Calculated properties

Formula & Space group & System & Method & Remark & Result \\
\hline
HfW$_2$N$_3$ & #139 & - & MACE-MPA-0 (machine-learned potential) & without LO-TO splitting & highest zone-center phonon 543 cm⁻¹ \\
MgIn2SiO6 & I4/m & - & r²SCAN & - & electron effective mass 0.26 electron masses \\
Al$_2$Co & #164 & - & r²SCAN & - & density of states within about 0.2 eV of the Fermi level 0.357 states/eV per atom; mean Fermi velocity 5.959 10⁵ m/s \\
ordered Mg$_{0.25}$Cd$_{0.25}$Zn$_{0.5}$O & #156 & biaxially strained by -0.5% in the (0001) plane & PET-OMAD-S (machine-learned potential) & - & volume 13 Å³ per atom \\
ordered Sc$_{0.6}$In$_{0.4}$N & #139 & biaxially strained by -3% in the (001) plane, cell otherwise fixed & GGA-PBEsol & without LO-TO splitting & highest zone-center phonon 604 cm⁻¹ \\
Y$_2$CdS$_4$ thiospinel & - & biaxially strained by -0.5% in the (001) plane & LDA & - & hole mass (harmonic mean over directions) 0.460 m_e; energy relative to the unstrained cell 0.214 meV/atom; mean in-plane stress, positive in tension -0.306 GPa \\
GeSi$_2$ & #164 & biaxially strained by -2.4% in the (0001) plane & r²SCAN & - & volume 20 Å³ per atom \\
LaSr$_2$NbO$_6$ & #123 & - & r²SCAN & - & density 5.175 g/cm³; mean distance to the nearest neighbour 2.255 Å; lattice constant a 4.327 Å; lattice constant c 8.620 Å; mean distance from the Sr site to its 12 nearest neighbours 3.060 Å \\
HfSn3S8 & R-3m & - & MACE-MPA-0 (machine-learned potential) & - & lowest optical phonon at the zone centre (negative if imaginary) 52.27 cm⁻¹ \\
TiBiO$_3$ & #221 & - & GGA-PBEsol & - & density of states within about 0.2 eV of the Fermi level 0.480 states/eV per atom; shear modulus (Hill average) 46.67 GPa; Young's modulus (Hill average) 129.7 GPa; elastic constant C11 311.3 GPa; elastic constant C12 136.2 GPa; elastic constant C44 29.78 GPa \\
ordered GaSb$_{0.25}$As$_{0.75}$ & #215 & - & GFN1-xTB (tight binding) & without LO-TO splitting & highest zone-center phonon 215 cm⁻¹ \\
TiTaO$_4$ & #65 & - & r²SCAN & - & density of states within about 0.2 eV of the Fermi level 0.472 states/eV per atom; spin polarisation near the Fermi level 75.88 %; largest spin moment on one atom 0.573 μB \\